Crystal & Case & Functional & Remark & Result \\
\hline
gas-phase dissociative electron attachment e⁻ + BH(OtBu) → BH⁻ + OtBu & - & B2GP-PLYP-D3(BJ)//ωB97X-D3(BJ) & not checked against measurements & thermochemical threshold E_th(0 K) 5.15 eV \\
Co(0001) with adsorbed AlHCl2 & - & detailed balance with unit sticking on optB88-vdW//rev-vdW-DF2 & the same calculation in rev-vdW-DF2 missed its lab check on binding energies; a bond is so stretched that an adsorbate may be little more than its pieces; some starts fell apart, so it may be short-lived & log10 k_des (s⁻¹) at 200 °C -1.4; log10 k_des (s⁻¹) at 300 °C 1.6; log10 k_des (s⁻¹) at 400 °C 3.7 \\
β-Si3N4(0001) with 6.0 NH2 and 6.0 NH per nm² & Cl atom (in Cl4Si2; bonded to Si; Cl-Si 2.11 Å; one of 3 alike) of the adsorbed product of the step N-H* + N-Si(SiCl3)Cl2* → (N)2Si(SiCl3)Cl* + HCl (earlier: Si2Cl6 binds at N-H and loses Cl as HCl; SiCl3 = trichlorosilyl), coverage 0.67 per nm² & PBEsol ΔSCF on r²SCAN+rVV10 geometries & not checked against measurements; the product may have lower forms & Cl 2p3/2 BE shift (reference: Cl attached to Si in Si2Cl6 vapor) -3.25 eV \\
amorphous SiBCN with 8% H (modelled as Si28B24N54C8H10) & one Ne atom, at one cell's lowest site, centred 2.4 Å from the nearest atom of the undisturbed glass, closest contact Ne to H 2.42 Å & r²SCAN+rVV10 & not checked against measurements; the glass is a bond-switching model & ΔE_sol (free gas → dissolved state, negative if exothermic) -0.16 eV; zero-point energy correction to the solution energy 0.01 eV \\
wurtzite ZnO co-doped with Na (16.7% of cation sites) and Al (16.7% of cation sites) & stress-free, one quasi-random Zn32Na8Al8O48 cell & r²SCAN+rVV10 & - & V/N_cation 23.73 Å^3; axial ratio 1.589; mean internal coordinate u 0.3830 \\
amorphous In-Zn mixed oxide with a molar In-to-Zn ratio of 1:1 & O atom (bonded to 2 In and 2 Zn; 2.69 Å from the defect) at an O vacancy holding one H (charge -1; as H on metal; the missing O was bonded to 4 In; nearest metals In at 1.9 Å, In at 2.1 Å, In at 2.3 Å, In at 2.6 Å and Zn at 3.1 Å) & HSE06 on r²SCAN geometries & such values missed their lab check; a learned potential made the glass; it may ionize in a larger cell; metals trap two of the electrons, and in HSE06 such forms are almost never as stable as charge +1 & ¹⁷O quadrupolar coupling constant C_Q -3.41 MHz \\
neutral complex [CeCl2(OH)(H2O)5] in water & dodecahedral, doublet & B3LYP-D4/C-PCM with 12 explicit outer waters & - & d_avg(Ce–Cl) 3.032 Å; mean cerium–oxygen distance for coordinated OH⁻ 2.313 Å; d_avg(Ce–OH₂) 2.621 Å; number of H-bonds donated by the solute to the outer waters 8; number of hydrogen bonds donated to the solute by outer-shell water molecules 10 \\
hexagonal CdSe & Ru on the Cd site (Ru_Cd) & HSE06 hybrid DFT & a charge may not be stable & free-to-bound emission linewidth at 300 K (electron capture in charge state +2) 0.33 eV \\
vacuum-separated ZrO2 (110) slab containing 8 cation layers and constructed from the monoclinic structure (space group P21/c) & at -3% biaxial strain, bare & LDA on r²SCAN+rVV10 geometries & not checked against measurements & surface energy (mean of both faces, relative to the equally strained crystal) 1.72 J m-2; total energy minus that of the strain-free bulk P21/c structure 510.2 meV per cation; parent-crystal energy at the film's strain, referenced to the bulk monoclinic P21/c phase at zero strain 25.1 meV per cation; magnitude of the vacuum-level step across the film 0.00 eV \\
the gas-phase dissociative electron attachment e⁻ + NH2Cl → NHCl + H⁻ & - & PBE0-D3(BJ)//ωB97X-D3(BJ) & not checked against measurements & thermochemical threshold E_th(0 K) 3.13 eV \\
hydroxylated monoclinic HfO2(-111) surface (2.3 terminal OH/nm², 2.3 bridging OH/nm²) & C atom (bonded to 2 H, C and Zn) of intact adsorbed ZnEt2, coverage 0.76 per nm² & r²SCAN on r²SCAN+rVV10 geometries & - & atoms-in-molecules (AIM) charge on C in the ground state -0.28 e; final-state Bader charge of C, including the core-hole charge -1.10 e; core-hole-induced increase in the adsorbate's Bader electron count (overestimates CT) 0.18 \\
InGaZnO4 with an amorphous structure & hydroxyl's O at interstitial H (charge +1) & HSE06 on r²SCAN geometries & such values missed their lab check; a learned potential made the glass; some sites aren't minima in HSE06; some sites include a lasting rearrangement of the glass & average absolute ¹⁷O quadrupole coupling constant C_Q for the 11 sites where O is bonded to 1 In and 2 Zn 5.11 MHz \\